First-principles data

cleavage of the In–O bond by aqueous HF2⁻ in the In(OH)F(H2O)-OIn(OH)2(H2O) cluster model of In2O3, alternative path (not the lowest found) with the incoming ligand adding to the metal first, 3 extra explicit waters, 1 M etchant by ωB97M-V/C-PCM//B3LYP-D4 (remark: this method missed its lab check; the metal has fewer neighbors than in many solids, so may react far more easily than its film; the metal may hold too few waters; ωB97M-V's barriers on metals are below measured ones; forms with a further bridge, which can be much lower, were left out) => overall free-energy barrier ΔG‡ (25 °C, largest climb from the reactants or any earlier minimum) 53.3 kJ/mol